Computed values

MnZnOS (P3m1, #156), uniaxially strained by -1.5% along [0001] by TASK => largest spin moment on one atom 4.529 μB